First-principles data

Mo (Im-3m), Cu-H pair (Cu on Mo's site and interstitial H), 108-site supercell
functional: PBEsol on rescaled r²SCAN geometries
remark: not checked against measurements; only an order of magnitude, with no vibrational entropy
base-10 logarithm of the mass-action constant for pair formation at 100 °C (dilute solution, concentrations per host atom): 6.2
base-10 logarithm of the mass-action constant for pair formation at 400 °C (dilute solution, concentrations per host atom): 3.7